Computed values

At the DFT-r2SCAN level, Ca4Zn3Cd [Fmmm] shows a volume of 25.3 Å³/atom.
According to SevenNet-l3i5 (machine-learned potential), Lu2Cu2Co2AsP3 [C2] has a volume of 14.5 Å³/atom.